Within BEEF-vdW, Ag substituting for Al in rhombohedral BiAlO3 (R3c) (1 in 8) (remark: doubtful: it includes the strain energy of another functional's geometry) is found to have a substitution energy of 9.22 eV.

In_Ga in trigonal Sc2Ir3Ga (P-3m1, No. 164) (on 1 of 6 sublattice sites) was studied in PET-OMat-S (machine-learned potential), where its substitution energy equals 0.63 eV.

Within optB88-vdW, Nb_Ti in cubic Ti2Ir6B (Fm-3m, No. 225) (on 1 of 8 sublattice sites) (remark: doubtful: it includes the strain energy of another functional's geometry) is found to have a substitution energy of 0.82 eV.

Within PET-MAD-S 1.6 (machine-learned potential), Sb_Al in H-phase Ti2AlC (on 1 of 8 sublattice sites) is found to have a substitution energy of -0.49 eV.

Br_Te (site 1 of 2) in trigonal Zn4S2SeTe (P3m1, No. 156) (on 1 of 8 sublattice sites) was studied in DFT-r2SCAN, where its substitution energy equals 0.60 eV.

Within r2SCAN+rVV10, Ge_As (site 1 of 2) in orthorhombic In4NAs3 (Amm2, No. 38) (on 1 of 12 sublattice sites) (remark: doubtful: it includes the strain energy of another functional's geometry) is found to have a substitution energy of 1.34 eV.

Within vdW-DF2, Bi_Sn (6-fold site) in hexagonal YV6Sn6 (P6/mmm, No. 191) (on 1 of 18 sublattice sites) (remark: doubtful: it includes the strain energy of another functional's geometry) is found to have a substitution energy of 0.80 eV.

Se_O (site 8 of 9) in wollastonite-type calcium metagermanate (on 1 of 18 sublattice sites) was studied in MACE-MPA-0 (machine-learned potential), where its substitution energy equals 3.84 eV.

F_O (next to 2 Cd, 2 Mg and 2 Zn) in orthorhombic MgCdZn2O4 (Cmmm, No. 65) (on 1 of 16 sublattice sites) was studied in AM05 (remark: doubtful: it includes the strain energy of another functional's geometry), where its substitution energy equals -0.14 eV.

Within DFT-r2SCAN, Ti_Zr in hexagonal Hf3Zr3In (P63/m, No. 176) (on 1 of 12 sublattice sites) is found to have a substitution energy of 0.26 eV.

Mg substituting for Ni in PdNi2Se2 (C2/m) (1 in 16) was studied in PET-OMat-S (machine-learned potential), where its substitution energy equals -0.84 eV.

Sb substituting for Ge in TiIrGe (P-6m2) (1 in 12) was studied in PET-OMat-S (machine-learned potential), where its substitution energy equals 0.88 eV.

Within r2SCAN+rVV10, Si_Al (site 2 of 5) in monoclinic ordered Ga0.375Al0.625As (Pm, No. 6) (on 1 of 10 sublattice sites) is found to have a substitution energy of 2.14 eV.

Zn_In in monoclinic Au3Ag7In2 (P2/m, No. 10) (on 1 of 4 sublattice sites) was studied in DFT-HSE06, where its substitution energy equals 0.25 eV.

Within vdW-DF2, Na_Ni in L10 NiPt (P4/mmm, No. 123) (on 1 of 16 sublattice sites) (remark: doubtful: it includes the strain energy of another functional's geometry) is found to have a substitution energy of -0.24 eV.

Within SevenNet-l3i5 (machine-learned potential), Zr_Ca in orthorhombic CaPd2Sb (Pnma, No. 62) (on 1 of 8 sublattice sites) is found to have a substitution energy of 0.66 eV.

Re_Mo in hexagonal TiWMo2Co12 (P-6m2, No. 187) (on 1 of 6 sublattice sites) was studied in DFT (LDA) (remark: doubtful: it includes the strain energy of another functional's geometry), where its substitution energy equals 0.04 eV.

Sn_Sb in orthorhombic MgCuSb (Cmc21, No. 36) (on 1 of 8 sublattice sites) was studied in PET-MAD-S 1.6 (machine-learned potential), where its substitution energy equals 0.51 eV.

Within DFT-r2SCAN, In substituting for Zn in Sc2Cu2Zn (P4/mbm) (1 in 6) is found to have a substitution energy of -0.82 eV.

Within r2SCAN+rVV10, Au_Pt in tetragonal RuPtAl2 (P4/mmm, No. 123) (on 1 of 8 sublattice sites) is found to have a substitution energy of 1.80 eV.

Cl_S in rhombohedral La8P3NS3 (R-3m, No. 166) (on 1 of 6 sublattice sites) was studied in DFT-r2SCAN, where its substitution energy equals 0.71 eV.

Ta_Ti in orthorhombic perovskite calcium titanium oxide (on 1 of 8 sublattice sites) was studied in r2SCAN+D3(BJ), where its substitution energy equals 0.90 eV.

Ti_Ga (site 2 of 4) in monoclinic CdGa4P4S (Cm, No. 8) (on 1 of 12 sublattice sites) was studied in MACE-MPA-0 (machine-learned potential), where its substitution energy equals 0.10 eV.

Within DFT (LDA), P_Se (next to 4 Zn) in tetragonal ordered Cd0.25Zn0.75Se (P-4m2, No. 115) (on 1 of 16 sublattice sites) (remark: doubtful: it includes the strain energy of another functional's geometry) is found to have a substitution energy of 1.68 eV.

In substituting for Ga in GaAl3N2P2 (P3m1) (1 in 4) was studied in r2SCAN+D3(BJ), where its substitution energy equals 0.42 eV.

Bi_Co (site 1 of 2) in triclinic LiCoSO4F (P-1, No. 2) (on 1 of 4 sublattice sites) was studied in DFT (LDA) (remark: doubtful: it includes the strain energy of another functional's geometry), where its substitution energy equals -0.33 eV.

Within MACE-MPA-0 (machine-learned potential), Tl_Ga in monoclinic Pt4Zn3Ga (C2/m, No. 12) (on 1 of 4 sublattice sites) is found to have a substitution energy of 2.01 eV.

Within DFT-HSE06, Se_Te in tetragonal Nb5Te4 (I4/m, No. 87) (on 1 of 12 sublattice sites) is found to have a substitution energy of -0.59 eV.

Pb_Ti in C15 TiCo2 (on 1 of 8 sublattice sites) was studied in SCAN+rVV10, where its substitution energy equals 2.31 eV.

Li substituting for Mg (4-fold site) in Mg5ZnGa2 (P63/mmc) (1 in 30) was studied in DFT-HSE06 (remark: doubtful), where its substitution energy equals -0.23 eV.

Within PET-OMAD-S+D3(BJ) (machine-learned potential), Cs_Rb in tetragonal ordered Rb0.8K0.2F (I4/m, No. 87) (on 1 of 12 sublattice sites) is found to have a substitution energy of 0.07 eV.

Cu_Ni in hexagonal Ni3In (P63/mmc, No. 194) (on 1 of 18 sublattice sites) was studied in DFT-HSE06 (remark: doubtful: it includes the strain energy of another functional's geometry), where its substitution energy equals 0.02 eV.